Within LC-ωPBE-D3(BJ)/SMD//B3LYP-D4 with no outer waters, the aqueous conversion of [Fe(NH3)6]²⁺ (octahedral, quintet) to [Fe(NH3)6]²⁺ (octahedral, singlet) (remark: not checked against measurements) is found to have a standard Gibbs energy change at 25 °C of 54.5 kJ/mol.
the aqueous conversion of [Hf(C2H5NO2)(OH)2(H2O)3]²⁺ (pentagonal bipyramidal, singlet, ligand bound by 2 carboxyl O, protonated at amine N) to [Hf(C2H5NO2)(OH)2(H2O)5]²⁺ (dodecahedral, singlet, ligand bound by 1 carboxyl O, protonated at amine N) (balanced by liquid water; ligand, in any protonation state: glycinate) was studied in ωB97M-V/SMD//B3LYP-D4 with 12 explicit outer waters and a learned potential's vibrations (remark: not checked against measurements; unsure by about 10 kJ/mol), where its standard Gibbs energy change at 25 °C equals 23.0 kJ/mol.
Within r2SCAN-D4/SMD//B3LYP-D4 with no outer waters, the aqueous conversion of [CeO(H2O)6]²⁺ (pentagonal bipyramidal, singlet) to [CeO(H2O)5]²⁺ (octahedral, singlet) (balanced by liquid water) (remark: not checked against measurements) is found to have a standard Gibbs energy change at 25 °C of 11.4 kJ/mol.
the aqueous conversion of [Zn(C6H4N3)(H2O)5]⁺ (octahedral, singlet, ligand bound by 1 ring N) to [Zn(C6H5N3)(OH)(H2O)3]⁺ (trigonal bipyramidal, singlet, ligand bound by 1 ring N, protonated at ring N) (balanced by liquid water; ligand, in any protonation state: benzotriazole) was studied in PBE0-D3(BJ)/SMD//B3LYP-D4 with no outer waters (remark: not checked against measurements), where its standard Gibbs energy change at 25 °C equals 12.6 kJ/mol.
the aqueous conversion of [Ga(C5H7O2)(OH)(H2O)3]⁺ (octahedral, singlet, ligand bound by 2 carbonyl O) to [Ga(C5H7O2)(OH)(H2O)2]⁺ (trigonal bipyramidal, singlet, ligand bound by 2 carbonyl O) (balanced by liquid water; ligand, in any protonation state: acetylacetonate) was studied in LC-ωPBE-D3(BJ)/SMD//B3LYP-D4 with no outer waters (remark: not checked against measurements), where its standard Gibbs energy change at 25 °C equals 6.9 kJ/mol.
the aqueous conversion of [Cu(C2H3N)(H2O)3]⁺ (distorted tetrahedral, singlet, ligand bound by 1 N) to [Cu(C2H3N)(H2O)2]⁺ (trigonal planar, singlet, ligand bound by 1 N) (balanced by liquid water; ligand, in any protonation state: acetonitrile) was studied in LC-ωPBE-D3(BJ)/SMD//B3LYP-D4 with no outer waters (remark: not checked against measurements), where its standard Gibbs energy change at 25 °C equals -8.4 kJ/mol.
the aqueous conversion of [Cu(CN)(H2O)4]⁺ (square pyramidal, doublet, ligand bound by 1 C) to [Cu(CN)(H2O)5]⁺ (octahedral, doublet, ligand bound by 1 C) (balanced by liquid water; ligand, in any protonation state: cyanide) was studied in r2SCAN-D4/SMD//B3LYP-D4 with no outer waters (remark: not checked against measurements), where its standard Gibbs energy change at 25 °C equals 0.2 kJ/mol.
Within r2SCAN-D4/SMD//B3LYP-D4 with no outer waters, the aqueous conversion of [ZrF(H2O)7]³⁺ (dodecahedral, singlet) to [ZrF(H2O)8]³⁺ (tricapped trigonal prismatic, singlet) (balanced by liquid water) (remark: not checked against measurements) is found to have a standard Gibbs energy change at 25 °C of 16.2 kJ/mol.
Within r2SCAN-D4/SMD//B3LYP-D4 with no outer waters, the aqueous conversion of [MoO2(C6H5O)(OH)(H2O)2] (distorted octahedral, singlet, ligand bound by 1 phenolic O) to [MoO2(C6H5O)(OH)] (tetrahedral, singlet, ligand bound by 1 phenolic O) (balanced by liquid water; ligand, in any protonation state: phenolate) (remark: not checked against measurements) is found to have a standard Gibbs energy change at 25 °C of 1.6 kJ/mol.
the aqueous conversion of [SiO(C2H5O2)(OH)2]⁻ (tetrahedral, singlet, ligand bound by 1 alcohol O, protonated at alcohol O) to [Si(C2H4O2)(OH)3]⁻ (trigonal bipyramidal, singlet, ligand bound by 2 alcohol O) (balanced by liquid water; ligand, in any protonation state: ethylene glycol) was studied in PBE0-D3(BJ)/SMD//B3LYP-D4 with no outer waters (remark: not checked against measurements), where its standard Gibbs energy change at 25 °C equals 3.3 kJ/mol.
the aqueous conversion of [Cu(NO3)2(H2O)2]⁻ (tetrahedral, singlet, ligand bound by 2 O) to [Cu(NO3)2]⁻ (linear, singlet, ligand bound by 2 O) (balanced by liquid water; ligand, in any protonation state: nitrate) was studied in r2SCAN-D4/SMD//B3LYP-D4 with no outer waters (remark: not checked against measurements), where its standard Gibbs energy change at 25 °C equals -8.6 kJ/mol.
Within r2SCAN-D4/SMD//B3LYP-D4 with no outer waters, the aqueous conversion of [Fe(C2H6O7P2)(OH)(H2O)3] (octahedral, sextet, ligand bound by 2 phosphoryl O, protonated at alcohol O and phosphoryl O ×2) to [Fe(C2H5O7P2)(H2O)4] (octahedral, sextet, ligand bound by 2 phosphoryl O, protonated at alcohol O and phosphoryl O) (balanced by liquid water; ligand, in any protonation state: 1-hydroxyethane-1,1-diphosphonate) (remark: not checked against measurements) is found to have a standard Gibbs energy change at 25 °C of 8.0 kJ/mol.
the aqueous conversion of [TaOF3(OH)(H2O)]⁻ (distorted octahedral, singlet) to [TaF3(OH)3]⁻ (octahedral, singlet) (balanced with H2O(l)) was studied in PBE0-D3(BJ)/SMD//B3LYP-D4 with no outer waters (remark: not checked against measurements), where its standard Gibbs energy change at 25 °C equals -1.7 kJ/mol.
Within r2SCAN-D4/SMD//B3LYP-D4 with no outer waters, the aqueous conversion of [Mn(H3SiO4)(H2O)5]⁺ (octahedral, sextet, ligand bound by 1 O, protonated at O ×3) to [Mn(H3SiO4)(H2O)4]⁺ (trigonal bipyramidal, sextet, ligand bound by 1 O, protonated at O ×3) (balanced by liquid water; ligand, in any protonation state: silicate) (remark: not checked against measurements) is found to have a standard Gibbs energy change at 25 °C of 7.0 kJ/mol.
Within r2SCAN-D4/SMD//B3LYP-D4 with no outer waters, the aqueous conversion of [Ca(HO2)(H2O)6]⁺ (distorted dodecahedral, singlet, ligand bound by 1 O and 1 OH, protonated at coordinated O) to [Ca(HO2)(H2O)5]⁺ (pentagonal bipyramidal, singlet, ligand bound by 1 O and 1 OH, protonated at coordinated O) (balanced by liquid water; ligand, in any protonation state: peroxide) (remark: not checked against measurements) is found to have a standard Gibbs energy change at 25 °C of -3.6 kJ/mol.
the aqueous conversion of [Ta(C2H4O2)(OH)3(H2O)] (octahedral, singlet, ligand bound by 2 alcohol O) to [Ta(C2H4O2)(OH)3(H2O)2] (pentagonal bipyramidal, singlet, ligand bound by 2 alcohol O) (balanced by liquid water; ligand, in any protonation state: ethylene glycol) was studied in ωB97M-V/SMD//B3LYP-D4 with 12 explicit outer waters and a learned potential's vibrations (remark: not checked against measurements; unsure by about 10 kJ/mol), where its standard Gibbs energy change at 25 °C equals 35.0 kJ/mol.
the aqueous conversion of [B(HPO4)(OH)2]⁻ (trigonal planar, singlet, ligand bound by 1 phosphoryl O, protonated at phosphoryl O) to [B(H2PO4)(OH)3]⁻ (tetrahedral, singlet, ligand bound by 1 phosphoryl O, protonated at phosphoryl O ×2) (balanced by liquid water; ligand, in any protonation state: phosphate) was studied in r2SCAN-D4/SMD//B3LYP-D4 with no outer waters (remark: not checked against measurements), where its standard Gibbs energy change at 25 °C equals 17.9 kJ/mol.
the aqueous conversion of [Ce(C2H3O2)2(H2O)6]⁺ (capped square antiprismatic, doublet, ligand bound by 3 carboxyl O) to [Ce(C2H3O2)2(H2O)5]⁺ (tricapped trigonal prismatic, doublet, ligand bound by 4 carboxyl O) (balanced by liquid water; ligand, in any protonation state: acetate) was studied in PBE0-D3(BJ)/SMD//B3LYP-D4 with no outer waters (remark: not checked against measurements), where its standard Gibbs energy change at 25 °C equals -3.8 kJ/mol.
the aqueous conversion of [Cd(C2H6O7P2)(H2O)4] (octahedral, singlet, ligand bound by 2 phosphoryl O, protonated at alcohol O and phosphoryl O ×2) to [Cd(C2H6O7P2)(H2O)5] (octahedral, singlet, ligand bound by 1 phosphoryl O, protonated at alcohol O and phosphoryl O ×2) (balanced by liquid water; ligand, in any protonation state: 1-hydroxyethane-1,1-diphosphonate) was studied in PBE0-D3(BJ)/SMD//B3LYP-D4 with no outer waters (remark: not checked against measurements), where its standard Gibbs energy change at 25 °C equals 11.5 kJ/mol.
the aqueous conversion of [MnF(H2O)5]⁺ (octahedral, sextet) to [MnF(H2O)4]⁺ (trigonal bipyramidal, sextet) (balanced with H2O(l)) was studied in ωB97M-V/SMD//B3LYP-D4 with no outer waters (remark: not checked against measurements), where its standard Gibbs energy change at 25 °C equals 10.2 kJ/mol.
the aqueous conversion of [Hf(C2H2O3)(OH)2(H2O)3] (pentagonal bipyramidal, singlet, ligand bound by 1 alcohol O and 1 carboxyl O) to [Hf(C2H3O3)(OH)3(H2O)] (octahedral, singlet, ligand bound by 1 alcohol OH and 1 carboxyl O, protonated at coordinated alcohol O) (balanced by liquid water; ligand, in any protonation state: glycolate) was studied in LC-ωPBE-D3(BJ)/SMD//B3LYP-D4 with no outer waters (remark: not checked against measurements), where its standard Gibbs energy change at 25 °C equals -19.0 kJ/mol.
Within ωB97M-V/SMD//B3LYP-D4 with 12 explicit outer waters and a learned potential's vibrations, the aqueous conversion of [CoCl5(OH)]³⁻ (octahedral, singlet) to [CoCl5(OH)]³⁻ (octahedral, quintet) (remark: not checked against measurements; unsure by about 10 kJ/mol; a closed shell was kept, though an open one is lower; a species often fell apart among outer waters) is found to have a standard Gibbs energy change at 25 °C of 19.0 kJ/mol.
the aqueous conversion of [WO2(H2PO4)(OH)(H2O)2] (distorted octahedral, singlet, ligand bound by 1 phosphoryl O, protonated at phosphoryl O ×2) to [WO(H2PO4)(OH)3(H2O)] (octahedral, singlet, ligand bound by 1 phosphoryl O, protonated at phosphoryl O ×2) (balanced by liquid water; ligand, in any protonation state: phosphate) was studied in r2SCAN-D4/SMD//B3LYP-D4 with no outer waters (remark: not checked against measurements), where its standard Gibbs energy change at 25 °C equals 1.3 kJ/mol.
the aqueous conversion of [PbCl(H2O)3]⁺ (distorted seesaw, singlet) to [PbCl(H2O)2]⁺ (trigonal pyramidal, singlet) (balanced with H2O(l)) was studied in PBE0-D3(BJ)/SMD//B3LYP-D4 with no outer waters (remark: not checked against measurements), where its standard Gibbs energy change at 25 °C equals -2.1 kJ/mol.